{"compound": "C7H2AgI3O2", "space_group": "P2_1/c, no. 14", "method": "r2SCAN+rVV10 shifted to the HSE06 gap", "refractive index at 589 nm (nearly perpendicular to the bc plane)": 1.99, "refractive index at 589 nm (along b)": 2.08, "refractive index at 589 nm (at 4° from c)": 2.20}
{"compound": "K2PtO2", "space_group": "Cmc2_1, no. 36", "method": "r²SCAN", "electron density of states mass [m_e]": 9.5, "effective density of conduction states at 300 K [per cm³]": 7.3e+20, "distance to the next conduction band [eV]": 0.00, "hole mass [m_e]": 2.4, "hole density of states mass [m_e]": 7.3, "effective density of valence states at 300 K [per cm³]": 4.9e+20}
{"compound": "Zr2Se3", "space_group": "C2/c, no. 15", "method": "r²SCAN", "colour CIELAB (L*)": 54, "colour CIELAB (a*)": 3, "colour CIELAB (b*)": -6, "colour CIELAB (C*)": 6}
{"compound": "Y3MgPt12", "space_group": "P4/mmm, no. 123", "method": "r²SCAN", "interband ε2 (3 eV)": 15, "interband ε2 (5 eV)": 9.9}
{"compound": "RaLuF5", "space_group": "C2/c, no. 15", "method": "HSE06", "calculated least direct gap [eV]": 9.01, "calculated band gap with spin-orbit coupling [eV]": 8.91, "calculated least direct gap with spin-orbit coupling [eV]": 8.93}
{"compound": "Sc2TaFe2", "space_group": "Cmmm", "method": "r²SCAN", "net moment [μB per atom]": 0.0}
{"compound": "SrSbS3", "space_group": "C2/m, no. 12", "method": "HSE06", "calculated least direct gap [eV]": 1.03, "calculated band gap with spin-orbit coupling [eV]": 0.90, "calculated least direct gap with spin-orbit coupling [eV]": 0.99}
{"compound": "EuCr(PO4)2", "space_group": "C2/c, no. 15", "method": "r2SCAN+U", "mean Bader basin volume (Eu) [Å³]": 16.0, "mean Bader basin volume (Cr) [Å³]": 7.4, "mean Bader basin volume (P) [Å³]": 2.8, "mean Bader basin volume (O) [Å³]": 14.3}
{"compound": "VFe5Al2", "space_group": "I4/mmm, no. 139", "method": "r²SCAN", "wavelength (dip in reflectance) [nm]": 660, "reflectance (dip in reflectance) [%]": 52}
{"compound": "TiTa14W", "space_group": "Cmmm, no. 65", "method": "r²SCAN", "mean Bader basin volume (Ti) [Å³]": 10.9, "mean Bader basin volume (Ta) [Å³]": 18.1, "mean Bader basin volume (W) [Å³]": 21.2}
{"compound": "Y6Bi2TeSe3", "space_group": "C2/m, no. 12", "method": "r2SCAN+rVV10", "resistivity times mean free path along worst axis [×10⁻¹⁶ Ω m²]": 35.4}
{"compound": "La2Cu4GaAl", "space_group": "P-3m1, no. 164", "method": "r²SCAN", "mean Bader charge (La) [e]": 1.40, "mean Bader charge (Cu) [e]": -0.87, "mean Bader charge (Ga) [e]": -0.35, "mean Bader charge (Al) [e]": 1.04}
{"compound": "Ca2Pt3Ga", "space_group": "R-3m, no. 166", "method": "r²SCAN", "energy of formation [eV per atom]": -1.1}
{"compound": "Tl3LaSc2Te6", "space_group": "C2/m, no. 12", "method": "r2SCAN+rVV10", "energy above hull [meV/atom]": 15, "cohesive energy [eV/atom]": 4.04, "density [g/cm³]": 6.71, "formation energy with spin-orbit coupling [eV/atom]": -1.106}
{"compound": "Rb2BaZn2S4", "space_group": "C2/m, no. 12", "method": "HSE06", "calculated band gap [eV]": 3.0}
{"compound": "La5Sc4Au4", "space_group": "I4/m, no. 87", "method": "r²SCAN", "shear modulus [GPa]": 17.3, "Young's modulus [GPa]": 46.6, "Poisson ratio": 0.35, "density [g/cm³]": 7.80, "hydrostatic bulk modulus [GPa]": 51.0, "universal anisotropy index": 0.52}